DFT results

In3Bi3Te2Se4 in P1 | PBEsol | average distance from Se to its 6 nearest neighbors: 3.107 Å
Mg6STe3Se2 in C2/m | HSE06 | average distance from Se to its 6 nearest neighbors: 2.793 Å | average distance from Te to its 6 nearest neighbors: 2.916 Å
Mg3SnSSe3 in Cm | HSE06 | average distance from Se to its 6 nearest neighbors: 2.808 Å
Ca2LaInSeS3 in Pm | r²SCAN | average distance from Se to its 6 nearest neighbors: 3.016 Å | average distance from S to its 6 nearest neighbors: 2.966 Å
Pb6S2TeSe3 in C2 | HSE06 | average distance from Se to its 6 nearest neighbors: 3.089 Å | average distance from Te to its 6 nearest neighbors: 3.186 Å
ordered In2Se0.75S0.25 in Cm | PBEsol | average distance from Se to its 6 nearest neighbors: 2.905 Å | average distance from S to its 6 nearest neighbors: 2.836 Å
Ba2SrCaSe2S2 in P2/m | HSE06 | average distance from Se to its 6 nearest neighbors: 3.134 Å | average distance from S to its 6 nearest neighbors: 3.132 Å
Mg6STeSe4 in C2/m | HSE06 | average distance from Se to its 6 nearest neighbors: 2.742 Å | average distance from Te to its 6 nearest neighbors: 2.865 Å
Zr3Te2Se in Cmcm | r²SCAN | average distance from Se to its 6 nearest neighbors: 2.801 Å
Zr5SeS3 in Cm | r²SCAN | average distance from Se to its 6 nearest neighbors: 2.794 Å | average distance from S to its 6 nearest neighbors: 2.679 Å
Ti5Se2S2 in C2/m | r²SCAN | average distance from Se to its 6 nearest neighbors: 2.632 Å | average distance from S to its 6 nearest neighbors: 2.485 Å
Sc8C2TeSeS2 in C2/m | r²SCAN | average distance from Se to its 6 nearest neighbors: 2.579 Å | average distance from Te to its 6 nearest neighbors: 2.751 Å